Computed values

| crystal | symmetry | theory | result |
|---|---|---|---|
| CaAgAsO$_{4}$ | Cmcm, No. 63 | r2SCAN meta-GGA | m$_{e}$*[001] 0.30 m_e; b-axis electron effective mass 0.42 m_e; electron effective mass along a 0.49 m_e |
| MnSO4 | Cmcm | r2SCAN+U | electron effective mass along a 0.46 m_e; b-axis electron effective mass 0.60 m_e; m$_{e}$*[001] 0.63 m_e |
| C$_{15}$H$_{8}$O$_{7}$S | P$\bar{1}$, No. 2 | r2SCAN+rVV10 | effective electron mass at 9° to the ab-plane normal 1.3 m_e; electron effective mass in a direction tilted 11 degrees from the a axis 2.8 m_e; effective electron mass at 10° to the b* axis 10 m_e |
| K$_{2}$PbUTe$_{4}$ | P2/m, No. 10 | r2SCAN+rVV10 | b-axis electron effective mass 2.6 m_e; effective mass of electrons at an angle of 3° to [10$\bar{1}$] 24 m_e |
| Na$_{2}$CaOsO$_{6}$ | P2$_{1}$/c, No. 14 | r2SCAN meta-GGA | electron effective mass in a direction tilted 6 degrees from the a axis 0.73 m_e; b-axis electron effective mass 0.76 m_e; effective electron mass at 6° to the ab-plane normal 1.7 m_e |
| C$_{13}$H$_{12}$F$_{3}$N$_{5}$ | P$\bar{1}$, No. 2 | r2SCAN+rVV10 | electron effective mass at 21° from the b axis 3.4 m_e; effective mass of electrons at an angle of 17° to [11$\bar{1}$] 5.1 m_e; effective mass of electrons at an angle of 16° to [101] 22 m_e |
| C2H8AgAsF6N2 | Pnma | r2SCAN+rVV10 | b-axis electron effective mass 1.1 m_e; electron effective mass along a 3.4 m_e; m$_{e}$*[001] 4.5 m_e |
| C$_{7}$H$_{15}$NaO$_{7}$Te | P2$_{1}$, No. 4 | r2SCAN+rVV10 | b-axis electron effective mass 0.94 m_e; electron effective mass along a 2.3 m_e |
| KCaBiF$_{6}$ | P$\bar{6}$, No. 174 | r2SCAN meta-GGA | electron mass m* in the basal (ab) plane 3.6 m_e; m$_{e}$*[001] 0.82 m_e |
| CaSn3Cl8 | R-3m | r2SCAN+rVV10 | electron mass m* in the basal (ab) plane 0.59 m_e; m$_{e}$*[001] 5.1 m_e |
| Cs$_{2}$CuHgBr$_{6}$ | I4/mmm, No. 139 | r2SCAN+rVV10 | electron mass m* in the basal (ab) plane 2.6 m_e; m$_{e}$*[001] 2.6 m_e |
| AgAlBr$_{2}$Cl$_{2}$ | P1, No. 1 | r2SCAN+rVV10 | effective mass of electrons at an angle of 19° to [111] 0.40 m_e; electron effective mass in a direction tilted 18 degrees from the a axis 0.41 m_e; effective mass of electrons at an angle of 11° to [1$\bar{1}$1] 0.42 m_e |
| La$_{3}$CuCo$_{2}$O$_{9}$ | P$\bar{3}$c1, No. 165 | r2SCAN+U | electron mass m* in the basal (ab) plane 1.5 m_e; m$_{e}$*[001] 22 m_e |
| MgAl$_{2}$Se$_{4}$ | I$\bar{4}$, No. 82 | r2SCAN+rVV10 | electron mass m* in the basal (ab) plane 0.35 m_e; m$_{e}$*[001] 0.65 m_e |
| AsPS$_{4}$ | P$\bar{1}$, No. 2 | r2SCAN+rVV10 | m$_{e}$* (9° from a*) 2.5 m_e; electron effective mass at 9° from the b axis 2.9 m_e; m$_{e}$*[001] 8.6 m_e |
| BaMoO$_{4}$ | I4$_{1}$/amd, No. 141 | r2SCAN meta-GGA | electron mass m* in the basal (ab) plane 1.2 m_e; m$_{e}$*[001] 1.2 m_e |